Simulation summary

Q: What does optB88-vdW//rev-vdW-DF2 give for atomic H adsorbed on Mo(321) precovered with 7.2 CH3 per nm² (1.11 nm² cell) (remark: the same calculation in rev-vdW-DF2 missed its lab check on clean surfaces; the search may have missed a lower arrangement of the layer)?
A: The ΔE_form, H2(g) reference is -0.70 eV and the adsorption energy relative to that on the clean surface (positive = destabilized) is 0.05 eV.

Task: estimate the r2SCAN on r2SCAN+rVV10 geometries result for 2H-MoS2 (P63/mmc) with Sn on 4.17% of the Mo sites (7.7×10²⁰ cm⁻³) (bulk layered crystal, periodic array of neutral dopants, at the undoped r2SCAN+rVV10 lattice, site symmetry mm2, no spin-orbit coupling) (remark: not checked against measurements; another form is close in energy, and other methods may prefer it; its carriers are neither clearly free nor bound).
Answer: total magnetic moment per dopant 1.95 Bohr magnetons, Sn local moment 0.03 Bohr magnetons and contribution of Sn's neighbours to the magnetic moment 0.06 Bohr magnetons

Q: What does r2SCAN on HSE06 geometries give for a boron–boron defect pair (BC–BC) in beta-SiC (3C polytype, charge -1, spin 1/2, about C2v symmetry, nucleus: Si with 3 C at 1.89 to 1.91 Å and 1 B at 1.96 Å, 1.96 Å from the atom with the most spin, mean of 2 alike) (remark: the isotropic part lacks core polarization)?
A: The isotropic part of the ²⁹Si hyperfine tensor is -55.4 MHz and the anisotropic ²⁹Si hyperfine constant b (A∥ = a + 2b) is -11.6 MHz.

Task: estimate the r2SCAN with semicore states result for an O atom (bonded to 1 Ga and 3 Zn at 1.87 to 2.10 Å) in amorphous Ga-Zn mixed oxide with a molar Ga-to-Zn ratio of 1:2 (defect-free, melt-quenched sample 7) (remark: such values missed their lab check; a learned potential made the glass).
Answer: electric quadrupole coupling constant C_Q of the O-17 nucleus -2.67 MHz